Formula, Symmetry, System, Functional, Remark, E_form [eV/atom]
TlAlW2O8, P-3m1, -, AM05, -, -2.2
Zn2SSe, R3m, -, LDA, doubtful: it includes the strain energy of another functional's geometry, -0.8
C5H8BrIN2OSe, P-1, -, rVV10, -, -0.3
VMoB2, Cm, -, PBEsol, -, -0.7
CaIrPd, Imma, -, r2SCAN, -, -0.6
HfMnGaC, P-6m2, spins ferromagnetic, r2SCAN, doubtful, -0.4
Mg4AgAl3, P4/mmm, -, PET-MAD-S 1.6 (machine-learned potential), -, 0.0
Ti2CoCu, P4/mmm, -, r²SCAN+rVV10, doubtful, -0.2